Computed values

* PtAg$_2$ (P2/m, No. 10), (100) slab, 13.8 Å film: HSE06 (remark: doubtful: it includes the strain energy of another functional's geometry) E$_{surf}$ 0.95 J/m²